Ti3S(0 4 1) surface (Cmcm, orthorhombic) by r2SCAN meta-GGA -> surface energy 1.87 J/m²
Zr2Ni6Cu(0 1 0) surface (C2/m, monoclinic), NSP calculation by r2SCAN meta-GGA -> surface energy 2.35 J/m²
Be8Cd7PbGe16P32(1 0 3) surface (I-4, tetragonal) by r2SCAN meta-GGA -> surface energy 0.74 J/m²
HgAsO3 (P-31m), (10-10) surface by r2SCAN meta-GGA -> surface energy 0.62 J/m²
CuGa7Si8O28(0 0 1) surface (P1, triclinic) by r2SCAN meta-GGA (remark: may be polar) -> surface energy 1.30 J/m²
Sr2InRuO6 (C2/m), (31-2) surface by r2SCAN meta-GGA -> surface energy 1.50 J/m²
chalcopyrite AgInSe2(1 1 0) surface (I-42d, tetragonal) by r2SCAN meta-GGA -> surface energy 0.35 J/m²
BaCoSi2(0 0 1) surface (Pmmn, orthorhombic), NSP calculation by r2SCAN meta-GGA -> surface energy 0.64 J/m²
Gd4SiS3(1 0 0) surface (I4/mmm, tetragonal) by r2SCAN meta-GGA -> surface energy 0.74 J/m²
LiHf3N4(1 1 0) surface (Pm-3m, cubic) by r2SCAN meta-GGA -> surface energy 1.82 J/m²
Sb2SiS4(10-17) surface (R-3m, rhombohedral) by r²SCAN+rVV10 (remark: perhaps lowered by a distortion) -> surface energy 0.18 J/m²
ordered ZrSb0.5P0.5(10-12) surface (P6_3/mmc, hexagonal) by r2SCAN meta-GGA -> surface energy 1.50 J/m²
V2Cu3Sb4(10-11) surface (P6_3/mmc, hexagonal) by r2SCAN meta-GGA -> surface energy 0.95 J/m²
Mg2Zn7 (R-3m), (01-12) surface by r2SCAN meta-GGA (remark: perhaps lowered by a distortion) -> surface energy 0.90 J/m²
CuCd2GaTe4(1 1 0) surface (I-4, tetragonal) by r²SCAN+rVV10 -> surface energy 0.66 J/m²
Ta2NbRu(1 1 0) surface (Fm-3m, cubic) by r2SCAN meta-GGA -> surface energy 2.67 J/m²
Ti4TaIr(0 0 1) surface (P4/mmm, tetragonal) by r2SCAN meta-GGA -> surface energy 2.03 J/m²
Sr3ZnNb2O9(01-12) surface (P-3m1, trigonal) by r2SCAN meta-GGA -> surface energy 1.02 J/m²
BaY2S4(0 0 1) surface (Pnma, orthorhombic) by r2SCAN meta-GGA -> surface energy 0.68 J/m²
TiTe3 (P21/m), (10-2) surface by r²SCAN+rVV10 -> surface energy 0.26 J/m²
La2IrCu3 (R-3m), (10-14) surface by r2SCAN meta-GGA -> surface energy 0.96 J/m²
α-Ta2C(0001) surface (P-3m1, trigonal) by r²SCAN+rVV10 -> surface energy 3.44 J/m²
NdFeRu(0 1 3) surface (Imma, orthorhombic) by r²SCAN+rVV10 -> surface energy 1.79 J/m²
PdSn7W8O32 (C2), (001) surface by r2SCAN meta-GGA -> surface energy 0.34 J/m²
Ir2Al3(01-11) surface (P-3m1, trigonal) by r2SCAN meta-GGA -> surface energy 1.61 J/m²
Ir2Zn2B (Cmcm), (041) surface by r2SCAN meta-GGA -> surface energy 1.75 J/m²
MoCoB(1 1 2) surface (Pnma, orthorhombic), NSP calculation by r2SCAN meta-GGA -> surface energy 3.31 J/m²
Hf2Os3Al(11-23) surface (R-3m, rhombohedral) by r2SCAN meta-GGA -> surface energy 2.43 J/m²
Ag2HgSnTe2S2(1 1 0) surface (P1, triclinic) by r²SCAN+rVV10 -> surface energy 0.42 J/m²
BaWO3(3 1 0) surface (Pm-3m, cubic) by r²SCAN+rVV10 -> surface energy 1.52 J/m²
L10 NiPt(1 0 0) surface by r2SCAN meta-GGA -> surface energy 2.22 J/m²
MgCd4S5 (I-4), (121) surface by r²SCAN+rVV10 (remark: may be polar) -> surface energy 0.82 J/m²